Calculated properties

When fluorinated wurtzite ZnO(0001), with 5.6 bridging F per nm², after adsorbing 0.9 HF per nm² (1.08 nm² cell) is calculated with r²SCAN+rVV10 (remark: a rebuilt layer, which a real surface needn't reach; from a provisional projection; the polar slab has an unscreened field), the mean ICOHP per H-O bond, added H with 1 O neighbors is -9.32 eV and the mean hydrogen–oxygen bond order (ICOBI) for added hydrogen bound to 1 O is 0.80.